{"formula": "Al3NP2", "sg": "Imm2", "xc": "PBEsol+D3", "mean atomic volume [Å³/atom]": 16.4}
{"formula": "Ca2PtIn", "sg": "P4/mmm", "xc": "PBEsol", "K0 [GPa]": 52}
{"formula": "InAl3AsSb3", "sg": "Cm", "xc": "PBEsol", "computed band gap [eV]": 0.33}
{"formula": "PdPtGeSi", "sg": "Pmc2_1", "xc": "PBEsol", "computed band gap [eV]": 0.00}
{"formula": "W3VC4", "sg": "P-6m2", "xc": "r²SCAN", "theoretical density [g/cm^3]": 13.31, "mean distance to the closest neighbouring atom [Å]": 2.170, "lattice parameter a [Å]": 2.899, "c-axis lattice parameter [Å]": 11.15, "mean bond length between the V site and its 6 nearest neighbours [Å]": 2.147}
{"formula": "InGeO3", "sg": "P-31m", "xc": "HSE06", "computed band gap [eV]": 2.73}
{"formula": "RbKCa2P2", "sg": "P4mm", "xc": "PBEsol", "low-frequency dielectric constant": 14.4}
{"formula": "TiW2O8", "sg": "C2/m", "xc": "DD-RSH-CAM", "computed band gap [eV]": 4.83}
{"formula": "HfPtSSe3", "sg": "P3m1", "xc": "r2SCAN+D3(BJ)", "lattice parameter a [Å]": 3.694, "c-axis lattice parameter [Å]": 11.62, "theoretical density [g/cm^3]": 7.772, "mean distance to the closest neighbouring atom [Å]": 2.545, "shortest Se–neighbor distance in the first coordination shell [Å]": 2.505, "d_max from Se to its first coordination shell [Å]": 2.668}
{"formula": "Cs2KNaOI2", "sg": "Immm", "case": "+1.2% biaxial strain parallel to (001)", "xc": "PBEsol", "remark": "without LO-TO splitting", "highest-frequency Γ mode without LO–TO splitting [1/cm]": 274}
{"formula": "Ga2B2AsPSb2", "sg": "C2", "xc": "PBEsol", "K0 [GPa]": 88}
{"formula": "RbCrTeS", "sg": "Cm", "xc": "PBEsol", "K0 [GPa]": 43}
{"formula": "B5N4P", "sg": "I-4m2", "xc": "SevenNet-l3i5 (machine-learned potential)", "remark": "doubtful: it relaxed to a cell whose proportions differ from the given one's by over 8%", "C44 [GPa]": 217.9, "VRH Poisson's ratio": 0.264, "Vickers hardness HV from an empirical formula [GPa]": 30.56, "isotropic aggregate VP [km s⁻¹]": 13.49, "polycrystalline transverse sound velocity [km s⁻¹]": 7.645, "ΘD (elastic) [K]": 1338}
{"formula": "chalcopyrite CuBSe2", "sg": "I-42d", "case": "-1.5% biaxial strain parallel to (100)", "xc": "r²SCAN", "lowest ω_opt(Γ) (< 0 if imaginary) [1/cm]": 73.95}
{"formula": "Li6PO5I", "sg": "F-43m", "xc": "PBEsol", "K0 [GPa]": 59}
{"formula": "PbCdSn2Se4", "sg": "Pmmm", "xc": "HSE06", "mean atomic volume [Å³/atom]": 26.7}